According to r2SCAN, rhombohedral Ti2V2CrC5 in R3m has a density of states within about 0.4 eV of the Fermi energy of 0.394 states/eV per atom, an electron spin polarization in an energy window around E_F of 15.59 % and a maximum local spin moment of 1.931 μ_B. At the r2SCAN level, monoclinic FeCoPt2 (010) in Cm (4.0 Å thick) shows a vacuum work function of 4.64 eV. At the r2SCAN+rVV10 level, V_W[0] (next to 4 S and 2 Se) in monoclinic NbW4S8Se2 in Cm (30-atom supercell, elemental reference states) shows an energy of formation of 5.80 eV. At the r2SCAN level, tetragonal Ru4PdSi5 (110) in P4/mmm (8.3 Å thick) shows a density of states within about 0.2 eV of the Fermi energy of 0.402 states/eV per atom.